Simulation summary

We ran GFN1-xTB (tight binding) on titanium(IV) oxide(B) in C2/m, #12 (+1.5% (100) biaxial strain, out-of-plane dimension fixed) and found that its E_strained − E_unstrained is 4.798 meV per atom and its direction-averaged in-plane stress σip (positive for tension) is 4.633 GPa.